With GGA-PBEsol, we obtain for Mn2RuAuSb2 [P-4m2] a DOS within ~0.2 eV of E_F of 0.504 states/eV per atom, a spin polarisation near the Fermi level of 56.86 % and a maximum atom-resolved spin moment of 3.582 μ_B.

With MGGAC, we obtain for Ca2MnSe3 [Cmcm] (ferromagnetic (001) planes stacked antiferromagnetically) a maximum atom-resolved spin moment of 4.363 μ_B.